Calculated properties

thermal ALD of Rh on Rh(100) from Rh(CH2CHCH2)(CO)2, then H2O, doses: 10 Pa for 2 s then 100 Pa for 10 s, with 5 s purges by a mean-field microkinetic model on rev-vdW-DF2 (worse than guessing on published processes) (remark: this model missed its lab check; the model has no sink for the precursor's carbon, so any that stays limits growth; saturation is unsure, as dense layers rebuild the surface; no growth of Rh, with solid C favoured; that may be false, as this functional puts deposition too far uphill) -> net growth per cycle of rhodium at a deposition temperature of 100 °C 0.00 atoms/nm²